DFT results

Within RPBE, the Mo (bcc) grain boundary (Σ3, twist, (110) plane) with Ca solute (one solute atom per 0.84 nm²) (remark: the same calculation in r2SCAN missed its lab check) is found to have a segregation energy from a substitutional site in bulk Mo (negative if bound) (most stable site) of -0.03 eV.